compound & space group & case & method & result \\
\hline
AgSb$_3$ (silver antimonide) & R$\bar{3}$m & - & the bands' velocities (r2SCAN, with PBEsol's spin-orbit correction) & plasma energy in r2SCAN, with any correction for spin-orbit coupling 7.36 eV \\
Hf$_2$CN & R$\bar{3}$m & pair: C N & a learned potential & cost of the cheapest exchange of two atoms by a learned potential, in cells that it relaxed and DFT didn't 0.03 eV; height of the lowest other order in the smallest cells, or in any if it lies clearly below the crystal, by a learned potential, in cells that it relaxed and DFT didn't -8 meV per atom \\